Simulation summary

Substitutional Ti on the Sc site in ScNi2Ag (P4/mmm, #123) (1 in 8) was studied in PBEsol, where its DOS near EF (about ±0.4 eV) equals 0.588 states/eV per atom. Sn2Zr3Se8 (C2/m, #12) was studied in r2SCAN, where its mh* (harmonic average over directions) equals 0.444 m_0. Within PBEsol+DMFT, TiSiC2 (Pmc21, #26) is found to have a largest long-lived d-shell local moment in the paramagnetic state of 0.033 μB and a largest instantaneous d-shell moment m_inst of 1.450 μB. Within r2SCAN, substitutional Ru on the Mn site in Heusler Co2MnGa (Fm-3m, #225) (1 in 8) is found to have a substitution energy of 0.43 eV. Within r2SCAN, the (001) face of Au5Ag6Sn (Immm, #71) (6.1 Å film) (remark: doubtful) is found to have a DOS near EF (about ±0.2 eV) of 0.324 states/eV per atom. A neutral La monovacancy in La2CoPdC (P4/mmm, #123) (30-atom cell) was studied in r2SCAN, where its DOS near EF (about ±0.4 eV) equals 0.517 states/eV per atom. Within r2SCAN, the (001) face of Nb4InTe4Se4 (F-43m, #216) (16.5 Å film) is found to have a DOS near EF (about ±0.2 eV) of 0.487 states/eV per atom. Within r2SCAN, a neutral H interstitial in TlHgInCl6 (P312) (27-atom cell) is found to have a total magnetization of the cell of 1 μB and a maximum site-projected spin moment of 0.420 μB. A neutral Ni monovacancy (site 2 of 2) in Ni2Ag2Cu2Al9 (P3m1, #156) (45-atom cell) was studied in HSE06, where its DOS near EF (about ±0.4 eV) equals 0.196 states/eV per atom. Within PBEsol, Pu4Se3S (Pm-3m, #221) is found to have a formation energy referenced to the Fm-3m phases of PuSe and PuS of 21.38 meV per atom, an isotropic Poisson ratio (VRH) of 0.272, a polycrystalline longitudinal elastic wave velocity vl of 3.492 km s⁻¹, a speed of sound (shear waves, polycrystal) of 1.954 km s⁻¹ and a θD^el of 226.7 K. Within r2SCAN+rVV10, a neutral H interstitial in Pb3SnSe4 (I4/mmm) (32-atom cell, from the pure elements) (remark: doubtful) is found to have a formation enthalpy of 1.18 eV. Sr12SiGe3O4 (Pm, #6) was studied in HSE06 (remark: doubtful: it includes the strain energy of another functional's geometry), where its formation energy referenced to the Pnma phases of Sr3SiO and Sr3GeO equals -0.008 meV per atom.